isolated neutral Mg–Ti atom pair, most stable electronic state found, E = 0 for the dissociated atoms
functional: scalar-relativistic r²SCAN
remark: not checked against measurements; r2SCAN's free Ti atom has a configuration that isn't the lowest in CCSD(T)
interaction energy (1.4 Å apart): 13.84 eV
interaction energy (1.5 Å apart): 9.965 eV
interaction energy (1.6 Å apart): 7.133 eV
interaction energy (1.8 Å apart): 3.679 eV
interaction energy (2 Å apart): 1.805 eV
interaction energy (2.2 Å apart): 0.629 eV

isolated neutral Si–V atom pair, most stable electronic state found, E = 0 for the dissociated atoms
functional: scalar-relativistic CCSD(T)
remark: not checked against measurements
interaction energy (0.45 Å apart): 938.7 eV
interaction energy (0.5 Å apart): 697.6 eV
interaction energy (0.6 Å apart): 415.8 eV
interaction energy (0.7 Å apart): 266.9 eV
interaction energy (0.8 Å apart): 173.7 eV
interaction energy (0.9 Å apart): 108.6 eV